DFT results

Pb6SSe3Te2 (Pmm2), point defect Ga_Pb (site 1 of 6), sublattice concentration 1/24 | r2SCAN+SOC (remark: doubtful: it includes the strain energy of another functional's geometry) | substitution energy 0.55 eV
Sr-Hf-Cu-Al compound SrHfCu4Al2 (P-6m2), point defect Co_Cu (7-fold site), sublattice concentration 1/16 | SevenNet-l3i5 (machine-learned potential) | substitution energy -0.12 eV
In3Al4As5Sb2 (Cm), point defect Cd_In (site 2 of 3), sublattice concentration 1/9 | vdW-DF3-opt1 (remark: doubtful: it includes the strain energy of another functional's geometry) | substitution energy 0.72 eV
rock-salt CdSe, point defect Te_Se, sublattice concentration 1/27 | r2SCAN meta-GGA | substitution energy 0.71 eV
SrCo2GeP (I4mm), point defect Zn_Ge, sublattice concentration 1/5 | r2SCAN+SOC (remark: doubtful: it includes the strain energy of another functional's geometry) | substitution energy 0.85 eV
La-Y-Ga compound LaY2Ga6 (P-31m), point defect Al_Ga, sublattice concentration 1/18 | PET-MAD-S 1.6 (machine-learned potential) | substitution energy 0.38 eV
francium copper arsenide (Fr3Cu3As2) (R-3m), point defect Sn_As, sublattice concentration 1/8 | HSE06 hybrid DFT (remark: doubtful: it includes the strain energy of another functional's geometry) | substitution energy 1.82 eV
spinel ZnGa2O4 (Fd-3m), Hf substituting for Zn, 1 in 8 | optB86b-vdW (remark: doubtful: it includes the strain energy of another functional's geometry) | substitution energy -1.00 eV